Simulation summary

When an O atom (neighbours In at 2.00 Å (which has 5 O), In at 2.08 Å (6 O), In at 2.11 Å (5 O)) in In2O3 in the amorphous phase (melt-quench model no. 7, without defects) is calculated with DFT (r2SCAN) (remark: not checked against measurements; a learned potential made the glass), the O 1s binding energy shift in the initial-state approximation, relative to the O mean in the pristine film is -0.72 eV.